intermediate complex in the ligand exchange AlF3 + Al(C2H5)3 → Al(C2H5)F2 + Al(C2H5)2F in the gas phase, in the singlet state, with the new bonds and those yet to be cleaved by PBE0-D3(BJ)//ωB97X-D3(BJ) (remark: not checked against measurements) -> enthalpy at 298 K relative to the separated reactants -163.1 kJ/mol
reactant complex of the gas-phase oxygen transfer Ru(C6H6) + N2O → RuO(C6H6) + N2, 2S+1 = 3 by PBE0-D3(BJ)//ωB97X-D3(BJ) (ωB97X-V for some structures) (remark: not checked against measurements) -> enthalpy at 298 K relative to the separated reactants -66.3 kJ/mol
an intermediate of the gas-phase oxygen transfer WO3 + CO → WO2 + CO2, singlet, with both the old and the new bonds by r2SCAN-D4//ωB97X-D3(BJ) (remark: not checked against measurements) -> enthalpy at 298 K relative to the separated reactants -107.6 kJ/mol
intermediate complex in the ligand exchange Ir(CH2CHCH2)(CO)3 + AlH3 → IrH(CO)3 + AlH2(CH2CHCH2) in the gas phase, on the singlet surface but off the reaction path, with the old bonds as well as the new by PBE0-D3(BJ)//ωB97X-D3(BJ) (remark: not checked against measurements) -> enthalpy at 298 K relative to the separated reactants -104.1 kJ/mol